Calculated properties

We ran HSE06 hybrid DFT on TiN(001) film on In$_{0.5}$Ga$_{0.5}$As(001) substrate, C on the As site at the interface (1.44×10¹⁴ per cm²) (remark: the Fermi level reaches a band edge; an idealized interface; the same calculation in r2SCAN failed its lab check on Si and Ge) and found that its n-type Schottky barrier height is 0.58 eV and its φ$_B$,p is 0.05 eV.